Computed values

Within PBEsol, Ca2AlGeAs [P21/m] (remark: without LO-TO splitting) is found to have a highest-frequency Γ mode without LO–TO splitting of 342 cm⁻¹.
GaAl2As2Sb [Imm2, orthorhombic] was studied in PET-OMat-S (machine-learned potential) (remark: without LO-TO splitting), where its highest-frequency Γ mode without LO–TO splitting equals 338 cm⁻¹.
intermetallic PdAu3In3Sn3 [P3m1, trigonal] was studied in PBEsol (remark: without LO-TO splitting), where its highest-frequency Γ mode without LO–TO splitting equals 177 cm⁻¹.
Within PET-OMat-S (machine-learned potential), intermetallic Nb2Ru3Al [P4/mmm, tetragonal] (remark: without LO-TO splitting) is found to have a highest-frequency Γ mode without LO–TO splitting of 344 cm⁻¹.
Within PBEsol, the rubidium cobalt oxide RbCo3O6 [C2/m, monoclinic] (remark: without LO-TO splitting) is found to have a highest-frequency Γ mode without LO–TO splitting of 586 cm⁻¹.
Ir3Ni [Pmmm] was studied in PET-OMat-S (machine-learned potential) (remark: without LO-TO splitting), where its highest-frequency Γ mode without LO–TO splitting equals 220 cm⁻¹.
intermetallic Mg3TaPd4 [P4/mmm, tetragonal] was studied in MACE-MPA-0 (machine-learned potential) (remark: without LO-TO splitting), where its highest-frequency Γ mode without LO–TO splitting equals 270 cm⁻¹.
Within PBEsol, MgLaIrSi2 [I-4m2] (remark: without LO-TO splitting) is found to have a highest-frequency Γ mode without LO–TO splitting of 390 cm⁻¹.